Q: What does r²SCAN give for As_N in β-SrCN2 (1/16 substitution)?
A: The calculated widest gap near the Fermi level is 3.136 eV and the calculated gap between filled and empty levels is 3.136 eV.